First-principles data

formula & symmetry & theory & remark & result & measured \\
\hline
LiNiSi2O6 & P21/c & r2SCAN+U & - & maximum local magnetic moment 1.11 Bohr magnetons; saturation magnetisation μ_0M_s 0.12 T; energy gain of the FM state over the most stable alternative spin configuration 4 meV per magnetic atom & - \\
MoSi$_{14}$PN$_{32}$ & P1, No. 1 & r²SCAN & - & maximum local magnetic moment 1.55 Bohr magnetons; saturation magnetisation μ_0M_s 0.00 T; energy gain of the FM state over the most stable alternative spin configuration -2 meV per magnetic atom & - \\
MgFe2O4 & Cmcm & r²SCAN & - & maximum local magnetic moment 3.77 Bohr magnetons; saturation magnetisation μ_0M_s 0.00 T; energy gain of the FM state over the most stable alternative spin configuration -165 meV per magnetic atom & MgFe2O4 (magnesioferrite, Fd-3m): saturation magnetisation 0.138 T; MgFe2O4 (spinel, Fd-3m): ordered moment 2.48 μB (for Fe, Fe3+ on octahedral B site, 14 mol% Mg on A sites, neutron diffraction) \\
corundum-type V$_{2}$O$_{3}$ & - & r²SCAN & the magnetic order is undecided & maximum local magnetic moment 1.37 Bohr magnetons; saturation magnetisation μ_0M_s 0.00 T; spin polarization ratio at the Fermi energy (absolute value) 0.00 % & ordered moment 1.2 μB (for V) \\
UTa3 & Fm-3m & r2SCAN+rVV10 & - & maximum local magnetic moment 1.19 Bohr magnetons; saturation magnetisation μ_0M_s 0.00 T; spin polarization ratio at the Fermi energy (absolute value) 0.00 %; energy gain of the FM state over the most stable alternative spin configuration -22 meV per magnetic atom & - \\
HgMnTe$_{3}$O$_{12}$ & P2, No. 3 & r2SCAN+U & the magnetic order is undecided & maximum local magnetic moment 2.58 Bohr magnetons; saturation magnetisation μ_0M_s 0.15 T; energy gain of the FM state over the most stable alternative spin configuration 0.0 meV per magnetic atom & - \\
Ni$_{6}$RhO$_{8}$ & Fm-3m, No. 225 & r²SCAN & - & maximum local magnetic moment 1.60 Bohr magnetons; saturation magnetisation μ_0M_s 0.08 T; spin polarization ratio at the Fermi energy (absolute value) 99 %; energy gain of the FM state over the most stable alternative spin configuration -125 meV per magnetic atom & - \\
Sr6Mn2TiGe3O18 & P4mm & r²SCAN & - & maximum local magnetic moment 2.42 Bohr magnetons; saturation magnetisation μ_0M_s 0.00 T; energy gain of the FM state over the most stable alternative spin configuration -69 meV per magnetic atom & - \\